First-principles data

Zn in P63/mmc, extrinsic stacking fault on (0001) / PBEsol on r2SCAN geometries (remark: not checked against measurements) / fault energy 184 mJ/m²
the I2 stacking fault on (0001) in a random wurtzite Ga0.5Al0.5N alloy, without segregation / HSE06 on r2SCAN geometries (remark: the same calculation in r2SCAN missed its lab check) / fault energy 118 mJ/m²
(0001) intrinsic I2 fault in a disordered hcp Ru0.667Mo0.333 solid solution, solute atoms not allowed to segregate / RPBE on r2SCAN geometries (remark: the same calculation in r2SCAN missed its lab check) / fault energy 309 mJ/m²
GaSb in F-43m, coherent twin boundary on (111), a rotation twin, under 2% compressive biaxial strain in the plane / LDA on r2SCAN geometries (remark: not checked against measurements) / fault energy 15.1 mJ/m²
ZnTe in F-43m, intrinsic stacking fault on (111) / LDA on r2SCAN geometries / fault energy 24.3 mJ/m²
beryllium telluride (BeTe) in F-43m, no. 216, four-layer hexagonal inclusion on (111), both boundaries taken together / r2SCAN meta-GGA (remark: not checked against measurements) / fault energy 58.9 mJ/m² / fault energy before relaxation 63.1 mJ/m²
Cu3Pd intermetallic in Pm-3m, no. 221, CSF on the (111) plane, 1/6[11-2] translation across the fault plane / PBEsol on r2SCAN geometries (remark: the same calculation in r2SCAN missed its lab check) / fault energy 116 mJ/m²
titanium germanide (TiGe2) in Fddd, no. 70, (001) SF, displacement vector 1/4[110], lattice parameters b < a < c / r2SCAN meta-GGA (remark: this method missed its lab check) / fault energy 197 mJ/m²
zinc selenide (ZnSe) in F-43m, no. 216, (110) antiphase boundary, after a lateral shift from the ideal structure / PBEsol on r2SCAN geometries (remark: not checked against measurements) / fault energy 1755 mJ/m²
tungsten silicide (WSi2) in I4/mmm, no. 139, (110) SF, offset by 1/4[1-11], ε⊥ = −3% (compressive), with the work term at fixed normal stress / r2SCAN meta-GGA (remark: this method missed its lab check) / fault energy 399 mJ/m²
Cu3Pt intermetallic in Pm-3m, no. 221, (111) antiphase boundary, 1/2[1-10] translation across the fault plane / r2SCAN meta-GGA (remark: this method missed its lab check) / fault energy 65.2 mJ/m²
Ru in P63/mmc, no. 194, (10-11) coherent twin boundary / r2SCAN meta-GGA (remark: not checked against measurements) / fault energy 589 mJ/m²
Ni3Ga in Pm-3m, antiphase boundary on (001), with a shift of 1/2[110] / LDA on r2SCAN geometries (remark: the same calculation in r2SCAN missed its lab check) / fault energy -47.2 mJ/m²
RuSi in Pm-3m, antiphase boundary on (110), with a shift of 1/2[1-11], after sliding sideways from the ideal structure / LDA on r2SCAN geometries (remark: the same calculation in r2SCAN missed its lab check) / fault energy 331 mJ/m²
BN in F-43m, no. 216, (111) ISF, 3% out-of-plane compression, with work against the resulting constant stress counted in the energy / HSE06 on r2SCAN geometries (remark: not checked against measurements) / fault energy 340 mJ/m²
BAs in F-43m, antiphase boundary on (110), after sliding sideways from the ideal structure, under 3% compressive strain along the plane's normal, counting the work against that constant stress / r2SCAN meta-GGA (remark: not checked against measurements) / fault energy 314 mJ/m²
titanium carbide (TiC) in Fm-3m, no. 225, (111) coherent twin boundary with a cation twin plane / LDA on r2SCAN geometries (remark: not checked against measurements) / fault energy 912 mJ/m²
Zr in P63/mmc, no. 194, (0001) I1 intrinsic stacking fault / PBEsol on r2SCAN geometries (remark: not checked against measurements) / fault energy 157 mJ/m²
gallium arsenide (GaAs) in F-43m, no. 216, (111) coherent twin boundary, rotation-type twin / LDA on r2SCAN geometries (remark: not checked against measurements) / fault energy 23.7 mJ/m²
indium phosphide (InP) in F-43m, no. 216, laterally shifted antiphase boundary on (110), after a lateral shift from the ideal structure / r2SCAN meta-GGA (remark: not checked against measurements) / fault energy 585 mJ/m²
TiAl intermetallic in P4/mmm, no. 123, (111) superlattice extrinsic stacking fault, displacement vector 1/6[11-2] on each of two successive planes / LDA on r2SCAN geometries (remark: the same calculation in r2SCAN missed its lab check) / fault energy 145 mJ/m²
intrinsic (111) fault in a sphalerite-structure ZnSe0.25S0.75 random alloy, solute atoms not allowed to segregate / r2SCAN meta-GGA (remark: this method missed its lab check) / fault energy 13.7 mJ/m²
indium nitride (InN) in P63mc, no. 186, (10-10) IDB*, ε∥ = −2% (biaxial, in-plane, tension positive) / PBEsol on r2SCAN geometries (remark: not checked against measurements) / fault energy 250 mJ/m²
aluminum arsenide (AlAs) in F-43m, no. 216, (111) coherent twin boundary, rotation-type twin / PBEsol on r2SCAN geometries (remark: not checked against measurements) / fault energy 7.1 mJ/m²